Computed values

## Hg2ClI in I4mm, +2% uniaxial strain along [110]
rev-vdW-DF2 results
E$_{strained}$ − E$_{unstrained}$: 0.944 meV/atom
tension-positive uniaxial stress: 0.531 GPa

## GeSi$_{3}$ in No. 156, ε$_{biax}$ = -2% in the (10-10) plane
GFN1-xTB (tight binding) results
E$_{strained}$ − E$_{unstrained}$: 9.584 meV/atom
average in-plane normal stress (+ tensile, − compressive): -3.459 GPa

## TaWS$_{2}$Se$_{2}$ in No. 156, ε$_{biax}$ = -0.75% in the (0001) plane
r²SCAN+rVV10 results
E$_{strained}$ − E$_{unstrained}$: 1.911 meV/atom
average in-plane normal stress (+ tensile, − compressive): -1.988 GPa

## Sn$_{3}$Ge$_{5}$ in No. 156, uniaxially strained by +1.5% along [11-20]
MACE-MPA-0 (machine-learned potential) results
E$_{strained}$ − E$_{unstrained}$: 1.097 meV/atom
tension-positive uniaxial stress: 0.835 GPa

## PtPd2NiSi4 in Pm, +1.5% biaxial strain in the (001) plane, other dimensions held
SevenNet-l3i5 (machine-learned potential) results
E$_{strained}$ − E$_{unstrained}$: 6.197 meV/atom
average in-plane normal stress (+ tensile, − compressive): 4.396 GPa

## ZrNb$_{5}$CN$_{5}$ in No. 156, +3% strain along the [11-20] axis, no transverse cell relaxation
PET-OMat-S (machine-learned potential) results
E$_{strained}$ − E$_{unstrained}$: 15.11 meV/atom
tension-positive uniaxial stress: 14.20 GPa

## HfBiCl, sheet, biaxial in-plane strain ε = +2%
PET-OMat-S (machine-learned potential) results
E$_{strained}$ − E$_{unstrained}$: 6.898 meV/atom
average in-plane stress (tensile positive): 1.550 N/m

## Cd$_{5}$ZnS$_{6}$ in No. 156, ε$_{biax}$ = +1% in the (0001) plane, all other strains zero
Stillinger-Weber (force field) results
E$_{strained}$ − E$_{unstrained}$: 2.455 meV/atom
average in-plane normal stress (+ tensile, − compressive): 1.610 GPa

## MoCrO$_{6}$ in No. 38, ε$_{biax}$ = +3.6% in the (001) plane, all other strains zero
PET-OMAD-S (machine-learned potential) results
E$_{strained}$ − E$_{unstrained}$: 23.98 meV/atom
average in-plane normal stress (+ tensile, − compressive): 7.204 GPa

## LaF3 in Pnma, +0.5% uniaxial strain along [100]
GGA-PBE results
E$_{strained}$ − E$_{unstrained}$: 0.101 meV/atom
tension-positive uniaxial stress: 0.458 GPa

## AsTe in No. 225, uniaxially strained by +1.6% along [111]
GGA-PBEsol results
E$_{strained}$ − E$_{unstrained}$: 0.418 meV/atom
tension-positive uniaxial stress: 0.519 GPa

## MgZnSSe in No. 156, ε$_{biax}$ = +2% in the (0001) plane
MACE-MPA-0 (machine-learned potential) results
E$_{strained}$ − E$_{unstrained}$: 5.809 meV/atom
average in-plane normal stress (+ tensile, − compressive): 1.922 GPa

## Ge$_{2}$STe in No. 8, uniaxially strained by -4.5% along [010]
GGA-PBEsol results
E$_{strained}$ − E$_{unstrained}$: 12.48 meV/atom
tension-positive uniaxial stress: -3.790 GPa

## Ge$_{9}$Si in No. 119, shear strain of +3.6% between the [001] and [100] directions
GGA-PBEsol results
E$_{strained}$ − E$_{unstrained}$: 5.503 meV/atom
shear stress: 2.162 GPa

## SnZrTe4, sheet, +2% biaxial strain in its plane
PET-OMat-S (machine-learned potential) results
E$_{strained}$ − E$_{unstrained}$: 5.254 meV/atom
average in-plane stress (tensile positive): 0.825 N/m

## MgCuP in No. 62, ε$_{biax}$ = +2% in the (100) plane, all other strains zero
SevenNet-l3i5 (machine-learned potential) results
E$_{strained}$ − E$_{unstrained}$: 8.420 meV/atom
average in-plane normal stress (+ tensile, − compressive): 4.279 GPa

## pyrochlore Y2Hf2O7 in Fd-3m, -1% uniaxial strain along [110]
GGA-PBE results
E$_{strained}$ − E$_{unstrained}$: 1.063 meV/atom
tension-positive uniaxial stress: -2.428 GPa

## C in Fmmm, +2% uniaxial strain along [100]
optB88-vdW results
E$_{strained}$ − E$_{unstrained}$: 10.88 meV/atom
tension-positive uniaxial stress: 19.49 GPa

## PtAuNi$_{2}$Si$_{2}$ in No. 156, ε$_{biax}$ = -1.5% in the (0001) plane, all other strains zero
PET-OMAD-S (machine-learned potential) results
E$_{strained}$ − E$_{unstrained}$: 8.457 meV/atom
average in-plane normal stress (+ tensile, − compressive): -6.903 GPa

## Ba$_{2}$PbSnO$_{6}$ in No. 123, ε$_{biax}$ = +3% in the (001) plane
PET-OMAD-S (machine-learned potential) results
E$_{strained}$ − E$_{unstrained}$: 20.89 meV/atom
average in-plane normal stress (+ tensile, − compressive): 6.987 GPa

## MoSeTe in No. 164, ε$_{biax}$ = +0.5% in the (0001) plane
rev-vdW-DF2 results
E$_{strained}$ − E$_{unstrained}$: 0.488 meV/atom
average in-plane normal stress (+ tensile, − compressive): 0.858 GPa

## Si$_{5}$Ge$_{3}$ in No. 215, -2.25% strain along the [110] axis, no transverse cell relaxation
SevenNet-0 (machine-learned potential) results
E$_{strained}$ − E$_{unstrained}$: 4.568 meV/atom
tension-positive uniaxial stress: -3.118 GPa

## spinel Mg$_{2}$SiO$_{4}$, uniaxially strained by -1% along [001]
rigid-ion Morse (force field) results
E$_{strained}$ − E$_{unstrained}$: 0.698 meV/atom
tension-positive uniaxial stress: -2.328 GPa

## TiN, +1.5% strain along the [110] axis, no transverse cell relaxation
GFN1-xTB (tight binding) results
E$_{strained}$ − E$_{unstrained}$: 2.616 meV/atom
tension-positive uniaxial stress: 5.320 GPa

## InGa2As3 in P3m1, -0.8% biaxial strain in the (10-10) plane
GGA-PBEsol results
E$_{strained}$ − E$_{unstrained}$: 1.275 meV/atom
average in-plane normal stress (+ tensile, − compressive): -1.007 GPa

## Hf$_{2}$ZrSe$_{6}$ in No. 164, ε$_{biax}$ = +2.4% in the (0001) plane, all other strains zero
PET-OMat-S+D3(BJ) (machine-learned potential) results
E$_{strained}$ − E$_{unstrained}$: 12.06 meV/atom
average in-plane normal stress (+ tensile, − compressive): 3.149 GPa

## BiSb$_{3}$Se$_{2}$Te$_{4}$ in No. 160, ε$_{biax}$ = +2% in the (0001) plane
PET-MAD-S 1.6+D3(BJ) (machine-learned potential) results
E$_{strained}$ − E$_{unstrained}$: 5.021 meV/atom
average in-plane normal stress (+ tensile, − compressive): 1.256 GPa

## CuAu-ordered InGaP2 in P-4m2, -2% biaxial strain in the (001) plane
PET-OMat-S (machine-learned potential) results
E$_{strained}$ − E$_{unstrained}$: 6.212 meV/atom
average in-plane normal stress (+ tensile, − compressive): -2.174 GPa

## BiPd in Cmc21, +1.5% uniaxial strain along [100], other dimensions held
SevenNet-0 (machine-learned potential) results
E$_{strained}$ − E$_{unstrained}$: 1.707 meV/atom
tension-positive uniaxial stress: 1.608 GPa

## BaSrHfTiO$_{6}$ in No. 8, uniaxially strained by -1% along [001]
PET-MAD-S 1.6 (machine-learned potential) results
E$_{strained}$ − E$_{unstrained}$: 1.070 meV/atom
tension-positive uniaxial stress: -2.599 GPa

## B2 AuZn in Pm-3m, +2% biaxial strain in the (001) plane
GGA-PBE results
remark: doubtful
E$_{strained}$ − E$_{unstrained}$: -1.154 meV/atom

## Ba$_{2}$TiPbO$_{6}$ in No. 38, ε$_{biax}$ = -0.75% in the (001) plane
GGA-PBE results
E$_{strained}$ − E$_{unstrained}$: 1.321 meV/atom
average in-plane normal stress (+ tensile, − compressive): -1.748 GPa